Calculated properties

amorphous gallium-zinc oxide (1:5 Ga:Zn), O atom (bonded to 4 Zn; 3.28 Å from the defect) at an O vacancy (charge 0; the missing O was bonded to 2 Ga and 1 Zn; nearest metals Ga at 1.5 Å, Ga at 1.5 Å, Zn at 2.1 Å, Zn at 3.0 Å and Zn at 3.4 Å) | DFT (r2SCAN) (remark: not checked against measurements; a learned potential made the glass; with the core hole its sign may differ) | initial-state O 1s binding-energy shift (relative to its element's mean in the defect-free film) 0.43 eV | initial-state O 1s binding-energy shift (relative to the same atom without the defect) 0.14 eV
amorphous In-Ga-Zn-O (In:Ga:Zn = 4:1:1), O atom (bonded to 2 In and 1 Zn; 3.93 Å from the defect) at an O vacancy with one H 4.2 Å away (charge -1; as H on metal; the missing O was bonded to 1 In and 2 Ga; the metals nearest to the vacant site are Zn at 1.7 Å, In at 1.8 Å, In at 2.3 Å, In at 2.4 Å and Ga at 3.5 Å) | DFT (r2SCAN) (remark: not checked against measurements; a learned potential made the glass; metals trap two of the electrons, and in HSE06 such forms are almost never as stable as charge +1; without the cell's charged background, about 0.2 eV higher per unit of positive charge; with the core hole its sign may differ) | initial-state O 1s binding-energy shift (relative to its element's mean in the defect-free film) -0.44 eV | initial-state O 1s binding-energy shift (relative to the same atom without the defect) -0.13 eV
amorphous In-Ga-Zn-O (In:Ga:Zn = 2:1:3), O atom (bonded to 3 In and 1 Ga; 3.67 Å from the defect) at interstitial H (charge +1; as a hydroxyl; nearest metals In at 2.5 Å, In at 2.6 Å, Ga at 2.6 Å, Zn at 2.7 Å and In at 2.7 Å) | DFT (r2SCAN) (remark: not checked against measurements; a learned potential made the glass; without the cell's charged background, about 0.2 eV higher per unit of positive charge; with the core hole its sign may differ) | initial-state O 1s binding-energy shift (relative to its element's mean in the defect-free film) 0.41 eV | initial-state O 1s binding-energy shift (relative to the same atom without the defect) 0.10 eV
amorphous In-Ga-Zn oxide (In:Ga:Zn = 2:3:1), O atom (bonded to 2 In and 2 Ga; 3.19 Å from the defect) at an O vacancy (charge +2; the missing O was bonded to 2 In and 1 Ga; nearest metals In at 2.1 Å, In at 2.4 Å, Ga at 2.8 Å, Ga at 3.1 Å and Zn at 3.3 Å) | DFT (r2SCAN) (remark: not checked against measurements; a learned potential made the glass; includes a lasting rearrangement of the glass; without the cell's charged background, about 0.2 eV higher per unit of positive charge; with the core hole its sign may differ) | initial-state O 1s binding-energy shift (relative to its element's mean in the defect-free film) 0.96 eV | initial-state O 1s binding-energy shift (relative to the same atom without the defect) 0.19 eV
amorphous gallium-zinc oxide (1:1 Ga:Zn), O atom (bonded to 1 Ga and 2 Zn; 2.61 Å from the defect) at interstitial H (charge +1; as a hydroxyl; nearest metals Ga at 2.4 Å, Ga at 2.5 Å, Ga at 2.6 Å, Zn at 2.9 Å and Zn at 3.1 Å) | DFT (r2SCAN) (remark: not checked against measurements; a learned potential made the glass; includes a lasting rearrangement of the glass; without the cell's charged background, about 0.2 eV higher per unit of positive charge; with the core hole its sign may differ) | initial-state O 1s binding-energy shift (relative to its element's mean in the defect-free film) -0.46 eV | initial-state O 1s binding-energy shift (relative to the same atom without the defect) -0.07 eV
amorphous In-Ga-Zn-O (In:Ga:Zn = 2:1:2), O atom (bonded to 2 In, 1 Ga and 1 Zn; 2.34 Å from the defect) at interstitial H (charge +1; as a hydroxyl; nearest metals Zn at 2.3 Å, Ga at 2.5 Å, Zn at 2.5 Å, In at 2.7 Å and Ga at 2.9 Å) | DFT (r2SCAN) (remark: not checked against measurements; a learned potential made the glass; without the cell's charged background, about 0.2 eV higher per unit of positive charge; with the core hole its sign may differ) | initial-state O 1s binding-energy shift (relative to its element's mean in the defect-free film) -0.69 eV | initial-state O 1s binding-energy shift (relative to the same atom without the defect) -0.06 eV
amorphous In-Ga-Zn oxide (In:Ga:Zn = 1:3:6), O atom (bonded to 1 Ga and 3 Zn; 3.39 Å from the defect) at an O vacancy holding one H (charge -1; as H on metal; the missing O was bonded to 4 Zn; nearest metals Zn at 1.6 Å, Zn at 1.8 Å, Zn at 1.8 Å, Zn at 2.3 Å and Zn at 3.1 Å) | DFT (r2SCAN) (remark: not checked against measurements; a learned potential made the glass; metals trap two of the electrons, and in HSE06 such forms are almost never as stable as charge +1; without the cell's charged background, about 0.2 eV higher per unit of positive charge; with the core hole its sign may differ) | initial-state O 1s binding-energy shift (relative to its element's mean in the defect-free film) 0.57 eV | initial-state O 1s binding-energy shift (relative to the same atom without the defect) -0.16 eV
amorphous In-Ga oxide (In:Ga = 1:1), O atom (bonded to 2 In and 1 Ga; 3.19 Å from the defect) at an O vacancy (charge 0; the missing O was bonded to 3 In and 1 Ga; nearest metals In at 1.7 Å, In at 2.0 Å, In at 2.4 Å, Ga at 2.4 Å and Ga at 3.4 Å) | DFT (r2SCAN) (remark: not checked against measurements; a learned potential made the glass; with the core hole its sign may differ) | initial-state O 1s binding-energy shift (relative to its element's mean in the defect-free film) 0.03 eV | initial-state O 1s binding-energy shift (relative to the same atom without the defect) -0.18 eV
amorphous indium-gallium oxide (3:1 In:Ga), O atom (bonded to 2 In and 1 Ga; 2.85 Å from the defect) at an O vacancy (charge 0; the missing O was bonded to 2 In and 1 Ga; nearest metals In at 1.9 Å, In at 2.1 Å, Ga at 2.1 Å, In at 3.4 Å and In at 3.5 Å) | DFT (r2SCAN) (remark: not checked against measurements; a learned potential made the glass; it may ionize in a larger cell; with the core hole its sign may differ) | initial-state O 1s binding-energy shift (relative to its element's mean in the defect-free film) -0.10 eV | initial-state O 1s binding-energy shift (relative to the same atom without the defect) 0.09 eV
amorphous In-Ga-Zn-O (In:Ga:Zn = 10:1:1), O atom (bonded to 3 In; 2.81 Å from the defect) at an O vacancy holding one H (charge -1; as H on metal; the missing O was bonded to 3 In; nearest metals In at 1.8 Å, In at 2.2 Å, In at 2.2 Å, In at 2.9 Å and In at 3.6 Å) | DFT (r2SCAN) (remark: not checked against measurements; a learned potential made the glass; it may ionize in a larger cell; metals trap two of the electrons, and in HSE06 such forms are almost never as stable as charge +1; without the cell's charged background, about 0.2 eV higher per unit of positive charge; with the core hole its sign may differ) | initial-state O 1s binding-energy shift (relative to its element's mean in the defect-free film) 0.37 eV | initial-state O 1s binding-energy shift (relative to the same atom without the defect) -0.15 eV
amorphous In-Ga-Zn-O (In:Ga:Zn = 1:2:1), O atom (bonded to 1 In and 2 Ga; 3.48 Å from the defect) at an O vacancy holding two H (charge 0; as two H on metals; the missing O was bonded to 2 Ga and 1 Zn; nearest metals Zn at 1.7 Å, Ga at 1.9 Å, Ga at 2.1 Å, Ga at 3.1 Å and Zn at 3.3 Å) | DFT (r2SCAN) (remark: not checked against measurements; a learned potential made the glass; with the core hole its sign may differ) | initial-state O 1s binding-energy shift (relative to its element's mean in the defect-free film) -0.15 eV | initial-state O 1s binding-energy shift (relative to the same atom without the defect) -0.07 eV
amorphous In-Ga oxide (In:Ga = 1:5), O atom (bonded to 2 In and 1 Ga; 2.96 Å from the defect) at an O vacancy holding one H (charge -1; as H on metal; the missing O was bonded to 1 In and 2 Ga; nearest metals Ga at 1.3 Å, Ga at 2.0 Å, In at 2.2 Å, Ga at 3.5 Å and Ga at 3.6 Å) | DFT (r2SCAN) (remark: not checked against measurements; a learned potential made the glass; metals trap two of the electrons, and in HSE06 such forms are almost never as stable as charge +1; without the cell's charged background, about 0.2 eV higher per unit of positive charge; with the core hole its sign may differ) | initial-state O 1s binding-energy shift (relative to its element's mean in the defect-free film) -0.53 eV | initial-state O 1s binding-energy shift (relative to the same atom without the defect) -0.12 eV